AM05 predicts that Cu2HgSiSeSTe2 (space group No. 8) has a ΔH_mix relative to Cu2HgSiS2Te2 (Fmm2) and Cu2HgSiSe2Te2 (Fmm2) of -2.861 meV per atom.